Computed values

We ran RPBE on C at the Σ3 (112)[1-10] symmetric tilt grain boundary in fcc Cu (one solute atom per 0.63 nm²) (remark: the same calculation in r2SCAN missed its lab check) and found that its segregation energy from an interstitial site in bulk Cu (negative if bound) (most stable site) is -0.40 eV.